Simulation summary

When the gas-phase dissociative electron attachment e⁻ + SiHMe(OEt)2 → SiHMe(OEt)⁻ + OEt is calculated with PBE0-D3(BJ)//ωB97X-D3(BJ) (remark: not checked against measurements; a structure keeps a stray imaginary mode), the reaction threshold energy from thermochemistry at 0 K is 3.84 eV. We ran PBEsol ΔSCF on r2SCAN+rVV10 geometries on a surface Ti atom (bonded to H and 5 N; 0.1 Å above the adsorbate-free surface's top heavy atom) beside reacted HF (split into F (on Ti) and H (on Ti)) on bare TiN(100) (coverage 0.86 per nm²) (remark: its lab check passed, but had no case like this; its calibration, in a metal, may not carry over; other products may be lower) and found that its Ti 2p3/2 XPS peak position on a Fermi-referenced binding-energy scale calibrated with one measured line is 454.90 eV. We ran r2SCAN+rVV10 on a free-standing (11-20) film of 2 cation layers cut from α (corundum, R-3c) Al2O3 (indexed on a 4.8 × 4.8 × 13.0 Å cell, bare) (remark: not checked against measurements; it may have no barrier to the lower form; only metastable) and found that its surface stress f along the 5.12 Å cell axis (f > 0 for tension) is 0.08 N/m, its surface stress f⊥ (perpendicular to the 5.12 Å cell edge, positive for tension) is 3.00 N/m and its absolute in-plane shear surface stress parallel to the 5.12 Å cell edge is 1.52 N/m. When the electron-induced loss of a singly charged chlorine cation from gas-phase Al(SiH3)Cl leaving neutral Al(SiH3) and 2 free electrons is calculated with PBE0-D3(BJ)//ωB97X-D3(BJ) (remark: not checked against measurements), the reaction threshold energy from thermochemistry at 0 K is 16.88 eV. We ran r2SCAN+rVV10 on isopropoxodimethylaluminium adsorbed on a full inhibitor layer of bis(dimethylamino)dimethylsilane (bound by SiMe2(NMe2)2 → SiC4H12N* + C2H6N*; 1.3 per nm²) on W (110), bare (surface cell area 1.48 nm²) (remark: not checked against measurements) and found that its molecular adsorption energy, E(surface + molecule) − E(surface) − E(molecule) is -0.64 eV. When the transition state of the gas-phase reaction RuO4 + HOSiH2OSiH2OH → RuO3(OSiH2OSiH2OH)(OH) (singlet path; path: proton relay through the neighboring OH; second reactant: a molecular model of a pair of neighbouring silanols; surface modeled: silica) is calculated with ωB97X-D3(BJ), the imaginary frequency magnitude is 757 cm⁻¹ and the sum of Hirshfeld atomic charges Σq over the fragment from reactant 1 is 0.12 e. We ran transition-state theory on rev-vdW-DF2//r2SCAN+rVV10 on Mo(CO)6 adsorbed on a full inhibitor layer of trimethylamine (bound by NMe3 → C3H8N* + ½ H2; 3.3 per nm²) on Mo (110), bare (lateral cell area 1.54 nm², under 10 Pa of gas) (remark: not checked against measurements; it binds more strongly between the inhibitors; with estimated vibrations) and found that its log₁₀ of the equilibrium fractional surface coverage of the undissociated molecule at 250 °C, reactions excluded is -9.1. We ran RPBE//rev-vdW-DF2 on the reaction SiH3OC(CH3)(CHC(CH3)(O))* → SiH2OC(CH3)(CHC(CH3)(O))* + H* on Ir(211) (remark: not checked against measurements; a lower, chelated state may have been missed; a pose with a barely broken bond is lower) and found that its reaction energy at infinite separation of the adsorbed species is -1.69 eV. When the gas-phase reaction Al2(CH3)6 → 2 Al(CH3)3 is calculated with ωB97M-V//PBE0-D3(BJ) (remark: not checked against measurements), the enthalpy of dissociation at 298 K is 87.5 kJ mol⁻¹. When the gas-phase electron-impact dissociative ionization e + InBrI → InI⁺ + Br + 2e is calculated with PBE0-D3(BJ)//ωB97X-D3(BJ) (remark: not checked against measurements), the reaction threshold energy from thermochemistry at 0 K is 10.35 eV. We ran HSE06 ΔSCF on r2SCAN+rVV10 geometries on a C atom (in CH3S; bonded to 3 H and S) of reacted MeSH (split into CH3S (on Zr) and H (on O)) on hydroxylated (-111) face of monoclinic-phase ZrO2 bearing 4.5 bridging OH groups per square nanometer (θ = 0.75 nm⁻²) (remark: its lab check passed, but had no case like this; other products may be lower) and found that its binding energy Eb of the carbon 1s level with respect to the vacuum level of the surface without adsorbates (calibrated to one measured line) is 289.45 eV. We ran DFT (r2SCAN) on a Zn atom (bonded to 4 O and 1 H; to 4 O without the defect; 1.73 Å from the defect) at interstitial H (charge -1; as H on metal; nearest metals Zn at 1.6 Å, Zn at 1.7 Å, Zn at 2.9 Å, Ga at 3.2 Å and In at 3.5 Å) in amorphous In-Ga-Zn-O (In:Ga:Zn = 1:1:4) (remark: such values missed their lab check; a learned potential made the glass; usually not the lowest form at this charge; includes a lasting rearrangement of the glass) and found that its ⁶⁷Zn quadrupole coupling C_Q (eQV_zz/h) is 10.8 MHz and its quadrupolar asymmetry is 0.81.